Computed values

HSE03 run on Zr2AuZn in Cmmm finished: N(E) within ~0.2 eV of E_F = 0.692 states/eV per atom, ⟨v_F⟩ = 5.615 10⁵ m/s
LDA run on Ca2HfZrSbP3 in Pm, at 2 GPa finished: N(E) within ~0.2 eV of E_F = 0.193 states/eV per atom